Computed values

[GGA-PBE] KYC4 [C2/m], (010) surface, 5.8 Å film: mean distance to the nearest neighbour = 1.743 Å, distance between the film's outermost nuclei = 4.903 Å, shortest distance between two atoms = 1.264 Å